{"formula": "InB4PSbAs3", "sg": "#1", "xc": "r2SCAN", "mean nearest-neighbour (NN) distance of arsenic for a coordination number of 3 [Å]": 2.131}
{"formula": "CuAg2SbTe4", "sg": "#121", "case": "uniaxially strained by +2% along [100]", "xc": "WC", "density of states N(E) averaged over approximately E_F ± 0.2 eV [states/eV per atom]": 0.448}
{"formula": "Sn5Ge4Si3", "sg": "P3m1", "xc": "rev-vdW-DF2", "remark": "doubtful: it includes the strain energy of another functional's geometry", "ΔH_f [eV/atom]": 0.14}
{"formula": "SrAgI2Br", "sg": "C2", "case": "on the lattice of BaAgI2Br", "xc": "r2SCAN+D3(BJ)", "remark": "without LO-TO splitting", "highest Γ-point phonon frequency [cm⁻¹]": 131}
{"formula": "InScS3", "sg": "#11", "xc": "HSE06+D3", "lattice constant a [Å]": 6.476, "b [Å]": 3.848, "unit cell dimension c [Å]": 10.04, "volumetric mass density [g/cc]": 3.439, "average nearest-neighbor distance [Å]": 2.462, "interaxial angle β in the conventional cell [degrees]": 98.84}
{"formula": "Zr2MoCN", "sg": "C2", "xc": "PBEsol", "remark": "without LO-TO splitting", "highest Γ-point phonon frequency [cm⁻¹]": 644}
{"formula": "AgLiCl2", "sg": "#115", "xc": "MGGAC", "computed E_gap [eV]": 3.34}
{"formula": "NbTaAsP", "sg": "#7", "case": "(010)-plane biaxial strain: +1%", "xc": "SevenNet-l3i5 (machine-learned potential)", "min. optical phonon freq. at Γ (imag. as negative) [cm⁻¹]": 93.82}
{"formula": "BeCsBr2Cl", "sg": "#36", "xc": "PBEsol+D3(BJ)", "remark": "doubtful: it includes the strain energy of another functional's geometry", "ΔH_mix relative to CsBeCl3 (Cmc21) and CsBeBr3 (Cmc21) [meV/atom]": 2.445}
{"formula": "Y2ZnIn", "sg": "Amm2", "xc": "HSE06", "remark": "without LO-TO splitting", "highest Γ-point phonon frequency [cm⁻¹]": 177}
{"formula": "ZnCu3Sc2", "sg": "#164", "case": "at the lattice parameters of Sc2Ir3Zn", "xc": "rev-vdW-DF2", "density of states N(E) averaged over approximately E_F ± 0.2 eV [states/eV per atom]": 0.635}
{"formula": "Ca6Se3TeS2", "sg": "#12", "xc": "PBEsol", "isotropic aggregate V_S [km s⁻¹]": 3.067, "Debye temperature from elastic constants [K]": 344.6}